monoclinic HfO2 [P21/c], interstitial Ir, net spin 1 μB at charge 0 and 0 μB at charge -1, in a metastable form at charge 0 | DD-r²SCAN (remark: one charge is never the lowest (negative U); the host also self-traps holes; such barriers missed their lab check, and real ones can be far lower) | Marcus capture barrier (hole capture at charge -1) 1.74 eV
m-ZrO2, Rh substituting for Zr, spin-polarized, total moment 1 μB at charge state -4 and 0 μB at charge state -5, not the lowest-energy structure but a metastable one at charge state -5 | DFT-r2SCAN (remark: one charge is never the lowest (negative U); it has rearranged away from the named sites; one vibration describes it poorly; one charge would lose its carrier to a band; other motions may carry the capture; the host also self-traps holes; from an extrapolated curve; such barriers missed their lab check, and real ones can be far lower) | Marcus capture barrier (hole capture at charge -5) 1.32 eV
c-Si, defect pair of substitutional Pt and a Na interstitial, net spin moment: 0 μB for charge +1, 1 μB for charge 0 | DFT-HSE06 (remark: the spin is unsure; the carrier changes its orbital on the way; such barriers missed their lab check, and real ones can be far lower) | Marcus capture barrier (electron capture at charge +1) 0.35 eV
α-quartz SiO2 [P3_221], oxygen–silicon divacancy, spin-polarized, total moment 0 μB at charge state +2 and 1 μB at charge state +1, not the lowest-energy structure but a metastable one at charge state +2 | HISS (remark: a lower electronic state was found; it has rearranged away from the named sites; one charge is never the lowest (negative U); an unsure charge correction; other motions may carry the capture; the carrier changes its orbital on the way; one vibration describes it poorly; from an extrapolated curve; such barriers missed their lab check, and real ones can be far lower) | Marcus capture barrier (electron capture at charge +2) 0.36 eV